{"formula": "clean W(110) surface", "case": "Si atom (in H7NSi3; bonded to 2 H and N, and to 2 W of the surface; Si-N 1.83 Å, Si-surface W 2.51 to 2.70 Å) of reacted trisilylamine (split into H8NSi3 (on W) and H (on W)), θ = 0.88 nm⁻²", "xc": "r2SCAN ΔSCF on r2SCAN+rVV10 geometries", "remark": "not checked against measurements; other products may be lower", "Si 2p3/2 CLS (reference: Si bonded to 3 H and N in SiH3(NSi2H6) gas, WF of the adsorbate-free surface added) [eV]": -2.14, "initial-state part of the Si 2p3/2 shift (relative to Si bonded to 3 H and N in gaseous SiH3(NSi2H6), after adding the adsorbate-free surface's work function) [eV]": 1.04, "final-state (screening) part of the Si 2p3/2 shift (relative to Si bonded to 3 H and N in gaseous SiH3(NSi2H6), after adding the adsorbate-free surface's work function) [eV]": -3.18}
{"formula": "gaseous VCl3(NCO)", "case": "name: trichloro(isocyanato)vanadium", "xc": "B2GP-PLYP-D3(BJ)//ωB97X-D3(BJ)", "remark": "not checked against measurements", "vertical ionization potential [eV]": 8.24, "adiabatic ionization potential [eV]": 8.18, "vertical electron affinity EA_v [eV]": 3.20, "adiabatic electron affinity [eV]": 3.79, "E(neutral) − E(anion) at the anion's equilibrium geometry [eV]": 4.19}
{"formula": "surface reaction AlH3(ads) + CuI(ads) → AlH3I(ads) + Cu(ads) on Al-terminated θ-CuAl2(001)", "xc": "harmonic transition-state theory on optB88-vdW//rev-vdW-DF2", "remark": "the same calculation in rev-vdW-DF2 missed its lab check on barriers; the surface itself rearranges", "log10 of the site-normalized backward rate constant in s⁻¹ at unit coverages, 300 °C": 9.6}
{"formula": "heterostructure of SiO2 on 4H-SiC with (11-20) substrate orientation", "case": "Si atom (bonded to 4 O at 1.61 to 1.62 Å; 3.6 Å from the defect's centre; 3.3 Å into the amorphous SiO2 from the interface) at interstitial C (charge 0; 4.7 Å into the amorphous SiO2 from the interface) in a stack", "xc": "HSE", "remark": "one small model of the interface", "q_IAO(Si) in the ground state [e]": 1.84}
{"formula": "single adatom of Ru on Cu(100) with one quarter of its top-layer sites taken by Mo", "xc": "transition-state theory on PBEsol", "remark": "not checked against measurements; the added element's arrangement is assumed", "hop frequency per pathway in the easiest direction at 25 °C [s⁻¹]": 5.1e-06, "hop frequency per pathway in the easiest direction at 100 °C [s⁻¹]": 0.023, "hop frequency per pathway in the easiest direction at 250 °C [s⁻¹]": 340, "hop frequency per pathway in the easiest direction at 400 °C [s⁻¹]": 70000}
{"formula": "zirconium", "sg": "P63/mmc", "case": "migration of the H interstitial, near-isotropic, value for the fastest direction, excluding tunneling", "xc": "RPBE + harmonic transition-state theory on rescaled r2SCAN geometries and vibrations", "remark": "the same calculation in r2SCAN missed its lab check on activation energies", "log₁₀ D (D in m²/s) at 100 °C": -11.7, "log₁₀ D (D in m²/s) at 400 °C": -9.2, "log₁₀ D (D in m²/s) at 800 °C": -8.1, "Arrhenius activation energy E_a of diffusion at 400 °C [eV]": 0.41, "base-10 logarithm of the Arrhenius prefactor for diffusion in m²/s at 400 °C": -6.1}
{"formula": "Si–N bond-breaking reaction between OH⁻ and a cluster mimicking silicon nitride (Si(OH)3-NH2) under aqueous conditions", "case": "associative pathway, 3 additional explicit waters, etchant concentration 1 mol/L", "xc": "ωB97M-V/C-PCM//B3LYP-D4", "remark": "this method missed its lab check; ωB97M-V's Si-N barriers are far below those from measured etch rates", "effective activation Gibbs energy at 25 °C (maximum rise above the lowest preceding minimum, reactants included) [kJ mol⁻¹]": 50.0, "log10 k (Eyring, per bond, k in s⁻¹, 25 °C, 1 M etchant)": 4.0}
{"formula": "gas-phase dissociation ZrCl(OMe)2 → Zr(OMe)2 + Cl", "xc": "PBE0-D3(BJ)//ωB97X-D3(BJ)", "remark": "not checked against measurements; a ground state's spin is unsure", "bond dissociation energy D_0 [eV]": 5.46}
{"formula": "amorphous InGaZnO4", "case": "O atom (bonded to 2 In and 2 Ga; 2.50 Å from the defect) at interstitial H (charge +1; as a hydroxyl; nearest metals Zn at 2.2 Å, Ga at 2.4 Å, In at 2.7 Å, Ga at 2.8 Å and In at 2.9 Å)", "xc": "LAK on r2SCAN geometries", "remark": "such values missed their lab check; a learned potential made the glass", "C_Q (e²qQ/h) of ¹⁷O [MHz]": -3.57}
{"formula": "gas-phase reaction [Zn(OEt)2]2 → 2 Zn(OEt)2", "xc": "ωB97M(2)//PBE0-D3(BJ)", "remark": "not checked against measurements", "dissociation enthalpy ΔH at 298 K [kJ mol⁻¹]": 173.1}
{"formula": "SiN adsorbed on Si-terminated tetragonal MoSi2(112)", "xc": "rev-vdW-DF2", "remark": "this method missed its lab check; the surface itself rearranges", "formation energy (gas-phase references: NH3, SiH4, H2) [eV]": -0.34}
{"formula": "BH3 adsorbate on the clean (110) surface of molybdenum", "case": "molecular adsorption, coverage 0.89 nm⁻²", "xc": "r2SCAN+rVV10", "d_min(B_ads-Mo_surf) [Å]": 2.29, "d_min(H_ads-Mo_surf) [Å]": 1.95, "maximum adsorption-induced B–H bond length change [Å]": 0.093}
{"formula": "hydroxylated (101) surface of α-cristobalite SiO2, 4.9 OH nm⁻², all single silanols", "case": "reaction O-H* + RuCp2 → O-Ru(C5H5)* + CpH (first ligand exchange), surface cell area 1.63 nm²", "xc": "r2SCAN+rVV10", "net Bader charge of the reacting O atom at the saddle point [e]": -1.57, "net Bader charge of the reacting H atom at the saddle point [e]": 0.17, "net Bader charge of the reacting Ru atom at the saddle point [e]": 0.78}
{"formula": "Sn dissolved interstitially in a-SiCN:H with 39% H", "case": "defect charge +1, energetically preferred site of each cell, arithmetic mean over cells", "xc": "r²SCAN", "remark": "the glass is a bond-switching model", "net Bader charge of Sn [e]": 0.72, "net spin moment [μB]": 1}
{"formula": "Mo3Al", "sg": "Pm-3n", "case": "off-center Cl on the Mo site", "xc": "r2SCAN + defect scattering theory", "remark": "not checked against measurements", "dρ_0/dc (c → 0) [μΩ cm per at.%]": 38.2}
{"formula": "monoclinic hafnium oxide", "case": "O_i-Si_Hf pair, charge -1, spin 1/2, about C1 symmetry, nucleus: O with 1 O at 1.98 Å and 3 Hf at 2.14 to 2.16 Å, with the most spin", "xc": "DD-PBE0 on HSE06 geometries", "remark": "this charge is never the stable one", "¹⁷O isotropic hyperfine coupling constant [MHz]": -60.4, "b(¹⁷O) in A∥ = a + 2b [MHz]": -77.0, "¹⁷O quadrupole coupling constant [MHz]": -5.99, "local spin population from Voronoi analysis [electrons]": 0.463}
{"formula": "amorphous In-Ga oxide (In:Ga = 2:1)", "case": "O atom (bonded to 2 In and 2 Ga; 3.70 Å from the defect) at interstitial H (charge +1; as a hydroxyl; nearest metals Ga at 2.4 Å, In at 2.7 Å, Ga at 2.8 Å, Ga at 3.0 Å and In at 3.2 Å)", "xc": "LAK on r2SCAN geometries", "remark": "such values missed their lab check; a learned potential made the glass", "C_Q (e²qQ/h) of ¹⁷O [MHz]": -1.85}
{"formula": "orthorhombic Hf0.5Zr0.5O2 thin film between (111)-oriented TiN electrodes, with 5.6 additional oxygen atoms per square nanometer", "case": "N atom (bonded to 6 Ti at 2.14 to 2.19 Å; 3.5 Å into the electrode from the electrode's outer plane that the polarization points towards) in a stack", "xc": "PBEsol ΔSCF on r2SCAN geometries", "remark": "atoms' shifts narrowly missed their lab check; one small model of the interface; the oxide has a head-to-head domain wall", "N 1s CEBE (zero at E_F, scale calibrated to one measured line) [eV]": 397.25, "relative N 1s binding energy (mean line inside the electrode set to zero) [eV]": 0.01, "initial-state (IS) term of the N 1s core-level shift (CLS) with the mean line inside the electrode set to zero [eV]": 0.01, "N 1s ΔBE (screening contribution, vs. electrode-interior average) [eV]": 0.00}
{"formula": "Al(CH3)2Cl2(ads) → Al(CH3)Cl2(ads) + CH3(ads) on γ-TiAl(110) with Al termination", "xc": "RPBE//rev-vdW-DF2", "remark": "no saddle was found on the path", "forward barrier on the proposed reaction coordinate, measured from the adsorbed reactant [eV]": 0.85}
{"formula": "gaseous AlOCl", "case": "name: chlorooxoaluminium", "xc": "ωB97X-D3(BJ)", "Hirshfeld charge of the aluminum atom [e]": 0.71, "Hirshfeld charge of the oxygen atom [e]": -0.58, "Hirshfeld charge of the chlorine atom [e]": -0.13}
{"formula": "a-Al2O3 with a surface OH coverage of 7.2 per nm²", "case": "reaction C4H10O3P* + H2 → BuPO3H2 + H* at a full inhibitor layer of butylphosphonic acid (bound by BuPO3H2 + OH* → PC4H10O3* + H2O; 5.4 per nm²), 1.11 nm² slab cell, gas phase at 10 Pa", "xc": "transition-state theory on HSE06-D3(BJ)//r2SCAN+rVV10", "remark": "r2SCAN+rVV10 missed its lab check on layers' densities and losses; a higher saddle may lie on the way; one patch of a glass that a learned potential made; the reference surface relaxed to a lower form; the slab has a lower form", "Arrhenius activation energy for reaction from the adsorbed state (250 °C) [eV]": 1.90, "log10[k(250 °C)/s⁻¹] for the adsorbed precursor state reacting": -7.8, "log10 of the reverse rate constant in s⁻¹ at 250 °C": 11.3, "base-10 logarithm of the reactive sticking coefficient, 250 °C": -20.5}
{"formula": "gas-phase reaction MoCl5 + cyclo[NHSiH2NHSiH2] → Mo(cyclo[NSiH2NHSiH2])Cl4 + HCl", "case": "second reactant: a molecular model of a silazane ring of two Si; surface modeled: silicon nitride", "xc": "transition-state theory with Eckart tunneling on r2SCAN-D4//ωB97X-D3(BJ)", "remark": "not checked against measurements; a structure keeps a stray imaginary mode", "log10(k_∞/cm³ molecule⁻¹ s⁻¹) at 100 °C": -14.1, "log10(k_∞/cm³ molecule⁻¹ s⁻¹) at 200 °C": -14.4, "log10(k_∞/cm³ molecule⁻¹ s⁻¹) at 300 °C": -14.5, "log10(k_∞/cm³ molecule⁻¹ s⁻¹) at 400 °C": -14.6}
{"formula": "the gas-phase dissociative electron attachment e⁻ + OPh → Ph⁻ + O", "case": "parent molecule: phenoxyl radical", "xc": "PBE0-D3(BJ)//ωB97X-D3(BJ)", "remark": "not checked against measurements", "0 K thermochemical threshold energy [eV]": 4.52}
{"formula": "Mn single atom + V_S(top) in free-standing 1T-PtS2 monolayer", "case": "at the site where it settles coming from above", "xc": "r2SCAN+rVV10", "remark": "this method missed its lab check", "out-of-plane position relative to the sheet center plane [Å]": 1.34}